OH-terminated amorphous HfO<sub>2</sub> (6.7 OH/nm²), reaction O-Hf(C5H5)(NMe2)2* + H2O → O-Hf(C5H5)(NMe2)(OH)* + HNMe2 (co-reactant's ligand exchange; following O-H* + HfCp(NMe2)3 → O-Hf(C5H5)(NMe2)2* + HNMe2; the grafted Hf is bonded to one O and one OH of the surface), surface supercell of 1.19 nm²; transition-state theory on RPBE//r2SCAN+rVV10 (remark: r2SCAN+rVV10 missed its lab check on barriers; a higher saddle may lie on the way; one patch of a glass that a learned potential made; the barrier may be largely the molecule's release from another site); log k (base 10, s⁻¹) referenced to the adsorbed state, T = 300 °C 9.1
Si<sub>3</sub>Ge:In (P-4m2, [In] = 1.9×10²⁰ cm⁻³, 0.521% of Si sites), long-range-ordered alloy, q = 0 dopant with periodic images, nearest neighbors 2 Si and 2 Ge, r2SCAN lattice of the undoped host, site point group mm2, no SOC; TASK on r2SCAN geometries (remark: not checked against measurements; another form is close in energy, and other methods may prefer it; the Fermi level is uncertain); energy difference between the valence band edge and the Fermi level (E<sub>v</sub> − E<sub>F</sub>) 0.103 eV; E<sub>C</sub> − E<sub>F</sub> 0.796 eV
first transition state in the aqueous cleavage of the Ta-O bond of TaO(OH)2-OTaO(OH)2 (a cluster model of Ta2O5) by NH2OH (by its O), 3 further explicit waters, etchant at 1 mol/L, a path on which the metal first binds the new group; at this point: Ta-O forms and H transfer; ωB97M-V/SMD//B3LYP-D4; WBI(Ta–O_leaving) 0.80; Wiberg bond index (WBI) for the incipient Ta–O bond 0.04
α-cristobalite SiO2(101) with 4.9 single silanols per nm², band of the O-H stretch of weakly hydrogen-bonded OH bonded to Si (one mode per cell) at the reacting site before the step O-SiMe3* + InMe3 → O-InMe2* + SiMe4 (earlier: SiMe3(NMe2) binds at O-H and loses NMe2 as HNMe2), 1.6 nm² cell; r2SCAN+rVV10 (remark: such values missed their lab check in r2SCAN+rVV10; rough for a hydrogen-bonded group); anharmonic vibrational frequency in the Morse approximation 3565 1/cm
hydroxyl-covered α-phase Al<sub>2</sub>O<sub>3</sub>(0001), terminal OH 5.1 nm⁻², bridging OH 5.1 nm⁻², etch step *Al + *OH + HCl(g) + H2O(g) → *Al-Cl + H2O(g) + H2O(g) (HCl turning OH into H2O, with H2O as the proton's relay), in-plane cell area of 1.37 nm²; r2SCAN+rVV10 (remark: not checked against measurements; a higher saddle may lie on the way; the saddle covers only a later part of the step; the saddle covers only part of the step); ΔE‡_rev (adsorbed products → TS) 0.24 eV
rutile GeO2 (space group P42/mnm), Ag on Ge's site, charge +1; r2SCAN; mean Bader charge on 6 O atoms at 2.0 Å from the defect centre -1.06 e; mean Bader charge on 2 Ge atoms at 2.9 Å from the defect centre 2.60 e; mean Bader charge on 4 O atoms at 3.3 Å from the defect centre -1.29 e; mean Bader charge on 3 O atoms at 3.5 Å from the defect centre -1.29 e; net atomic charge from Bader analysis for one Ge atom 3.5 Å from the center of the defect 2.59 e; mean Bader charge on 2 O atoms at 4.3 Å from the defect centre -1.26 e
In-Ga-Zn oxide (amorphous, 2:1:1 metal atomic ratio), O atom (bonded to 3 In and 1 Ga; 3.68 Å from the defect) at an O vacancy holding one H (charge -1; as H on metal; the missing O was bonded to 3 In and 1 Zn; nearest metals Zn at 1.7 Å, In at 1.9 Å, In at 2.0 Å, In at 2.4 Å and Ga at 3.7 Å); r2SCAN (remark: not checked against measurements; a learned potential made the glass; it may ionize in a larger cell; metals trap two of the electrons, and in HSE06 such forms are almost never as stable as charge +1; without the cell's charged background, about 0.2 eV higher per unit of positive charge; with the core hole its sign may differ); ΔE<sub>B</sub>(O 1s, initial state) with respect to the pristine-film O average -0.42 eV; ΔE<sub>B</sub>(O 1s, initial state) with respect to the same site in the defect-free cell -0.21 eV
amorphous ternary oxide containing indium and gallium in a mole ratio of 1 to 1, Ga atom (bonded to 4 O; 3.95 Å from the defect) at an O vacancy holding one H (charge -1; as H on metal; the missing O was bonded to 2 In and 1 Ga; nearest metals Ga at 1.9 Å, In at 2.3 Å, In at 2.5 Å, In at 3.6 Å and Ga at 3.7 Å); LAK on r2SCAN geometries (remark: such values missed their lab check; a learned potential made the glass; it may ionize in a larger cell; metals trap two of the electrons, and in HSE06 such forms are almost never as stable as charge +1); quadrupole interaction constant C_Q of the ⁷¹Ga nucleus -20.7 MHz
uncovered (111) face of copper, band of the skeletal bend at CH bonded to two C and Ru (mixed with the antisymmetric Ru-C stretch of CH bonded to two C and Ru; 2 modes per cell) at the reacting site after the step RuCp2 → Ru(C5H5)* + C5H5*, simulation cell of 0.9 nm²; PBEsol (remark: such values missed their lab check in r2SCAN+rVV10; the product may have lower forms); intensity-weighted mean harmonic frequency 546 1/cm
clean Si(001)-(2×1) surface with Sb as the topmost atomic layer, neutral Pb atom on Si's site, surface supercell of 2.36 nm²; HSE06-D3(BJ)//r2SCAN+rVV10 (remark: r2SCAN+rVV10 missed its lab check); ΔE(9→2), negative when favorable -0.44 eV; ΔE(9→3) between dimer rows, negative when favorable -0.36 eV; ΔE(9→4) between dimer rows, negative when favorable -0.26 eV; segregation energy from layer 9 to layer 4 (beneath a dimer row), negative if favorable 0.15 eV; E<sub>seg</sub>(9→6), negative = favourable -0.02 eV
monoclinic zirconia, Au<sub>Zr</sub> defect, charge -1, atom: O with 1 Au at 1.96 Å and 2 Zr at 2.05 to 2.22 Å, 2.0 Å from the defect; r2SCAN; O Bader charge q (ground state) -1.11 e; change in O Bader charge relative to the perfect crystal 0.19 e
equilibrium [WO<sub>3</sub>(OH)]⁻ + C<sub>6</sub>H<sub>6</sub>O<sub>3</sub> ⇌ [WO<sub>2</sub>(C<sub>6</sub>H<sub>5</sub>O<sub>3</sub>)(OH)<sub>2</sub>]⁻ in aqueous solution, ligand, in any protonation state: maltolate; LC-ωPBE-D3(BJ)/SMD//B3LYP-D4 with no outer waters (remark: not checked against measurements, and ωB97M-V/SMD's mean absolute error on binding constants is 9.3 log units); decadic logarithm of K<sub>eq</sub> at 25 °C 2.9
amorphous InGaZnO4 of low density (4.75 g/cm³), O atom (neighbours Ga at 1.81 Å (which has 3 O), Ga at 1.91 Å (4 O), In at 2.22 Å (5 O); 3.14 Å from the defect) at an O vacancy (charge +2; the missing O was bonded to 1 In and 1 Ga; nearest metals In at 2.4 Å, Ga at 2.5 Å, In at 3.0 Å, Ga at 3.3 Å and Zn at 3.3 Å); r2SCAN with half a core hole (remark: such values missed their lab check; a learned potential made the glass; includes a lasting rearrangement of the glass); O K-edge NEXAFS onset shift referenced to the same atom without the defect -0.24 eV; O K-edge XAS centroid shift vs. the same atom in the defect-free structure -0.13 eV
indium arsenide (space group F-43m), uniaxial tension along [111] superimposed on a constant hydrostatic pressure of 8 GPa, other stress components relaxed, stress and strain relative to the hydrostatic state; RPBE; Cauchy stress at 15% tensile strain 13.2 GPa; Cauchy stress at 17.5% tensile strain 14.5 GPa; Cauchy stress at 20% tensile strain 15.4 GPa; Cauchy stress at 22.5% tensile strain 15.7 GPa; Cauchy stress at 25% tensile strain 15.6 GPa; Cauchy stress at 27.5% tensile strain 15.2 GPa
H<sub>2</sub>O<sub>2</sub>* → OOH* + H* on Rh(111) already carrying 3.0 × 10¹⁴ PF<sub>3</sub>/cm², A = 1.01 nm²; harmonic transition-state theory on rev-vdW-DF2 (remark: this method missed its lab check on clean surfaces' barriers; an adsorbed state may be short-lived; only an estimate, as no saddle converged; further bonds break past the saddle); base-10 logarithm of the per-site reverse rate constant in s⁻¹ at 300 °C and unit coverages 6.5
rutile GeO<sub>2</sub> (P42/mnm) with F at 1.04% of the O positions and a dopant density of 7.5 × 10²⁰ /cm³, non-SOC calculation, ordered array of neutral impurities, host at its undoped r2SCAN lattice constants; TASK on r2SCAN geometries (remark: not checked against measurements); number of delocalised electrons contributed per dopant 1
symmetric Σ9 (221)[1-10] tilt boundary with Co-for-Al substitution in NiAl (CsCl prototype), GB solute coverage = 1.35 atoms nm⁻²; r2SCAN (remark: a lower structure may exist); closest Co-Ni approach 2.31 Å; closest Co-Al approach 2.48 Å; net Bader charge of the Co solute atom -0.19 e; grain boundary expansion relative to the clean boundary, measured along the boundary normal -0.04 Å; Co solute magnetic moment 1.87 μB
4H-SiC(0001) with one H per top Si atom, after an uptake of 6.1 HCl nm⁻², cell area 0.98 nm²; r2SCAN+rVV10 (remark: a rebuilt layer, which a real surface needn't reach; from a provisional projection; on the hexagonally stacked one of this polytype's two terraces); back-bond strength as mean ICOHP before modification, Si–C bonds that stay intact at surface Si bonding to 1 added H -7.10 eV; mean ICOHP of the intact Si–C back bonds after modification, for surface Si bonded to 1 added H -7.10 eV
bare Ru(0001), band of the skeletal bend at W bonded to five F and three Ru (mixed with the Ru-F stretch of F bonded to Ru and W; the higher in wavenumber of 2 such; one mode per cell) at the reacting site before the step WF5* → WF4* + F* (earlier: WF6 dissociates at its bond to F), 1.0 nm² cell; PBEsol (remark: not checked against measurements); IR intensity per cell with the field normal to the surface 0.1 km/mol
bare Al(111), surface Al atom (bonded to H and 9 Al; level with the adsorbate-free surface's top heavy atom) beside the adsorbed product of the step OMe* → H2C=O* + H* (earlier: OMe is adsorbed alone), coverage 0.91 per nm²; r2SCAN ΔSCF on r2SCAN+rVV10 geometries (remark: its lab check passed, but had no case like this; the product may have lower forms); binding energy of the Al 2p3/2 photoemission line (zero at the Fermi level, calibrated using one measured line) 72.76 eV; ΔBE(Al 2p3/2) vs. the substrate peak 0.11 eV; Al 2p3/2 BE shift from the substrate line (initial-state part only) 0.17 eV; Al 2p3/2 final-state shift vs. the substrate line -0.06 eV
wurtzite gallium nitride, Na<sub>Ga</sub> defect, net charge: +1, number of unpaired electrons: 3; r2SCAN; Na displacement from the ideal lattice site 0.03 Å
beta-gallium oxide (space group C2/m), Li<sub>Ga</sub> defect, charge +1, spin 3/2, on the Ga site with 4 O at a mean 1.84 Å, about Cs symmetry, nucleus: O with 3 Ga at 1.85 to 2.01 Å, 4.91 Å from the atom with the most spin, mean of 2 alike; r2SCAN on HSE06 geometries (remark: the ground state is unsure); nuclear quadrupole coupling constant of ¹⁷O 2.46 MHz; N↑ − N↓ in the atom's Voronoi cell 0.175 electrons
clean Ni(111) single-crystal surface, ordered monolayer of the thiol C10H5F17S (R-SH → RS* + ½ H2, R = 1H,1H,2H,2H-perfluorodecyl); BEEF-vdW on rev-vdW-DF2 geometries (remark: not checked against measurements; a small difference, which magnifies errors); incremental reaction energy per added molecule (2.40 → 2.75 nm⁻², negative if exothermic) -2.3 eV; incremental reaction energy per added molecule (2.75 → 3.21 nm⁻², negative if exothermic) -2.1 eV
SiH<sub>3</sub>CH<sub>3</sub>* dissociation into SiH<sub>2</sub>CH<sub>3</sub>* and H* on the Si-terminated (112) surface of tetragonal WSi<sub>2</sub> with 18.5 preadsorbed W atoms per nm², A = 1.24 nm²; r2SCAN+rVV10//rev-vdW-DF2 (remark: the same calculation in rev-vdW-DF2 missed its lab check on clean surfaces' barriers; an adsorbed state may be short-lived; the barrier may be far too high, as the path may not begin at the reactant's lowest pose; the layer is metastable; the barrier may be far too high, as the top wasn't joined to the reactant; no saddle, as the path falls straight to the products); proposed-path E<sub>max</sub> relative to infinitely separated product adsorbates 1.93 eV
In on Si's site near the interface of pseudomorphic Si0.75Ge0.25 on Si(001), 2.0 Å from interface 1 into the Si, bonded to 4 Si atoms; HSE06 (remark: one site in one model; this method missed its lab check); isotropic Si-29 hyperfine coupling constant of the atom with the largest spin density, charge state 0 -18.0 MHz
ceria (CeO2) (space group Fm-3m), interstitial Ti; DD-RSH-CAM (remark: a lower state may be missing; less sure for a partly filled d or f shell; r2SCAN misplaces the host's 4f levels; this method missed its lab check); (2+/1+) thermodynamic transition level above the valence band edge 3.35 eV; (2+/1+) thermodynamic transition level below the conduction band edge 1.79 eV; (1+/0) thermodynamic transition level above the valence band edge 4.08 eV; (1+/0) thermodynamic transition level below the conduction band edge 1.06 eV
3C-SiC crystal (F-43m) with 1.5×10²¹ manganese atoms per cubic centimeter incorporated on 3.12% of its carbon sites, dopants neutral and periodically arranged, cell fixed at undoped r2SCAN, Wyckoff site symmetry m, no SOC; LAK on r2SCAN geometries (remark: not checked against measurements; another form is close in energy, and other methods may prefer it; the valence band edge is ill-defined); calculated mean energy of the lowest minority-spin Mn d level in the gap (above the valence band edge) 0.36 eV; calculated bottom of the lowest minority-spin Mn d level in the gap (above the valence band edge) 0.16 eV; calculated top of the lowest minority-spin Mn d level in the gap (above the valence band edge) 0.540 eV; filling of the lowest minority-spin Mn d level in the gap 100 %; share on Mn of the lowest minority-spin Mn d level in the gap 52 %
perovskite superlattice with BaTiO<sub>3</sub> and BaSnO<sub>3</sub> layered parallel to the (110) plane, alternating 1 and 1 cation layers, stress-free, space group P4mm; PBEsol (remark: not checked against measurements); lowest zone-center optical phonon frequency of the 40-atom cell without LO-TO splitting 88 1/cm; highest zone-centre optical phonon frequency in the 40-atom cell without LO-TO splitting 769 1/cm
clean Ag(111) single-crystal surface, ordered monolayer of the carboxylic acid C7H5F9O2 (R-COOH → RCOO* + ½ H2, R = 1H,1H,2H,2H-perfluorohexyl), 2.78 molecules/nm², 1 per cell; rev-vdW-DF2 (remark: this kind of calculation missed its lab check); monolayer height, measured from the uncoated surface's highest atom to the molecules' highest atom with H omitted 8.8 Å
perovskite superlattice with CaTiO<sub>3</sub> and CaHfO<sub>3</sub> layered parallel to the (111) plane, 2/2 superlattice, fully relaxed, space group Pc, pseudocubic axes with a ≤ b ≤ c; LDA (remark: the same calculation in r2SCAN+rVV10 missed its lab check); soft TO mode frequency for E ∥ a 95 1/cm; ω<sub>soft</sub> (E ∥ b) 126 1/cm; frequency of the soft mode polarized along c 126 1/cm; ratio of the soft-mode dielectric strength to the ionic permittivity along a 0.14; fraction of the b-axis ionic permittivity due to the soft mode 0.12; soft-mode fraction of the ionic dielectric constant along c 0.12
amorphous ternary oxide containing gallium and zinc in a mole ratio of 1 to 5, O atom (bonded to 2 Ga and 2 Zn; to 1 Ga and 2 Zn without the defect; 3.11 Å from the defect) at an O vacancy with one H 2.8 Å away (charge -1; as H on metal; the missing O was bonded to 1 Ga and 2 Zn; the metals nearest to the vacant site are Zn at 1.5 Å, Ga at 1.6 Å, Zn at 1.9 Å, Zn at 3.2 Å and Zn at 3.5 Å); r2SCAN (remark: not checked against measurements; a learned potential made the glass; metals trap two of the electrons, and in HSE06 such forms are almost never as stable as charge +1; without the cell's charged background, about 0.2 eV higher per unit of positive charge; with the core hole its sign may differ); ΔE<sub>B</sub>(O 1s, initial state) with respect to the pristine-film O average -0.02 eV; ΔE<sub>B</sub>(O 1s, initial state) with respect to the same site in the defect-free cell 0.39 eV
W (space group Pm-3n), dissolved Ag; optB86b-vdW on r2SCAN geometries (remark: the same calculation in r2SCAN missed its lab check on differences between solutes); Q<sub>vac</sub> (equilibrium, from the most stable site) 6.22 eV